First-principles data

| crystal | symmetry | functional | remark | energy of formation [eV per atom] |
|---|---|---|---|---|
| Sn2Pb3Se2Te3 | R3m | PBEsol | - | -0.40 |
| CaMg3Bi2N6 | P1 | vdW-DF3-opt1 | - | -0.29 |
| Mg2HfO4 | Imma | r2SCAN | - | -3.26 |
| Ta2ZnAl | Amm2 | r2SCAN | - | -0.16 |
| B19 VPt | Pmma | r2SCAN | - | -0.60 |
| Mg6SiAl | P4/mmm | PBEsol | - | 0.00 |
| Cs2Zn3Zr2S8 | P-1 | PBEsol | - | -1.20 |
| MgHg4STe4 | Imm2 | PBEsol | - | -0.32 |
| Zr2TiS2Se4 | C2/m | rVV10 | - | -1.35 |
| MgY2O4 | Imma | vdW-DF-cx | doubtful: it includes the strain energy of another functional's geometry | -3.39 |
| LiTaOsSn | F-43m | r2SCAN | - | -0.36 |
| AgCd2GaSe4 | I-42m | BEEF-vdW | - | -0.54 |
| AuAlSe2 | P42/m | r2SCAN | - | -0.64 |
| BaAgSb | P63/mmc | PBEsol | - | -0.80 |
| PbMg3SeTe3 | Pmm2 | AM05 | - | -0.70 |
| CdGe2SiP4 | Fmm2 | PBEsol+D3 | doubtful: it includes the strain energy of another functional's geometry | -0.06 |